Simulation summary

Within MACE-MPA-0 (machine-learned potential), monoclinic PbSn₂GeSi₈ [Cm, monoclinic] is found to have a bulk modulus K of 68 GPa.
Within LDA, trigonal Sn₃SiGe₅C₉ [P31m, trigonal] is found to have an energy of mixing ΔE_mix (reference states: SnSi₂C₃ and SnGe₂C₃, both in space group P3m1) of -0.725 meV per atom.
orthorhombic molybdenum tetraboride(110) surface [Immm, orthorhombic] (5.1 Å film) was studied in PBEsol, where its surface energy per unit area equals 2.32 J/m².
Within HSE06, orthorhombic perovskite barium metaplumbate is found to have a calculated energy gap of 0.51 eV.